First-principles data

At the DFT-r2SCAN level, Ba₂IrCuO₆ (Fm-3m) (remark: doubtful) shows a density of states within about 0.4 eV of the Fermi level of 0.324 states/eV per atom.

According to HISS, Hf substituting for Y in YRh2GaSi (P4/nmm) (1 in 8) has a density of states within about 0.4 eV of the Fermi level of 0.302 states/eV per atom.

According to DFT-HSE06, YTi₂Rh₂(100) surface (I4/mmm) (6.3 Å film) has a density of states within about 0.2 eV of the Fermi level of 0.637 states/eV per atom.

According to vdW-DF-cx, a (100) thin film of Mn₃Ga₂Al₂ (about 8 Å thick (on the ordered crystal's own axes), with In for the outermost Al) has a net moment of 1.06 μB per atom.

At the optB86b-vdW level, a neutral P vacancy (site 3 of 3) in AsP3 (R3m) (64-atom cell, As-rich) (remark: doubtful: it includes the strain energy of another functional's geometry) shows a defect formation energy of 1.28 eV.

At the HISS level, AgZnGaS₃(010) surface (Cm) (9.5 Å film) shows an ionization potential of 6.94 eV.

At the DFT-PBEsol level, Sn substituting for V in Cs2AgVS4 (Fddd) (1 in 4) shows a substitution energy of 3.04 eV.

According to DFT-r2SCAN, an In_Al center (next to 4 As) in GaAl₃PAs₃ (Amm2) (1 in 18) has a lattice constant a of 3.988 Å, a lattice constant b of 7.979 Å, a lattice constant c of 11.28 Å, a mean distance from the doped site to its 4 nearest neighbours of 2.585 Å and a change in volume per atom of 0.908 %.

At the r2SCAN+D3(BJ) level, Al substituting for Pt in SnPtS3Se (Cm) (1 in 6) shows a lattice constant a of 13.24 Å, a lattice constant b of 3.585 Å, a lattice constant c of 6.289 Å, a mean distance from the doped site to its 6 nearest neighbours of 2.479 Å and a change in volume per atom of 0.341 %.

According to DFT-r2SCAN, a neutral V_Si center in BaAlSiF (P4/nmm) (32-atom cell) has a mean outward shift of the defect site's first shell of neighbours of 0.004 Å and a largest shift of a host atom of 0.068 Å.

According to DFT-PBEsol, a neutral In-on-La antisite (10-fold site) in La3In4Ge (I4/mcm) (32-atom cell) has a density of states within about 0.4 eV of the Fermi level of 0.638 states/eV per atom.

According to DFT-PBEsol, Fe₄CoAl (P4/mmm) has a net moment of 1.44 μB per atom.